Compound  Space group  Method  Shear modulus μ [GPa]  Elastic modulus (E) [GPa]
Zr5N6  C2/m, monoclinic  r²SCAN  147  360
SnCaLi  P-6m2, hexagonal  r²SCAN  28  67